First-principles data

formula, symmetry, system, functional, result
Tl₂CeP₂S₇, "P2₁/c, #14", "(001)-oriented surface, top layer S, then S and Tl", r2SCAN+rVV10, mean in-plane tensile surface stress 0.0 N/m
CePdTl, "P6̄2m, #189", "(101̄1)-oriented surface, top layer Ce, then Tl", DFT (r2SCAN), work function φ 2.82 eV
Rb₂WBr₆, "C2/m, #12", "(201̄)-oriented surface, top layer RbBr₃, then W", r2SCAN+U+rVV10, γ_surf 0.16 J m⁻²
YCr₂Al₂₀, "Fd3̄m, #227", "(110)-oriented surface, top layer 2 Al, then 5 Al", DFT (r2SCAN), work function φ 4.37 eV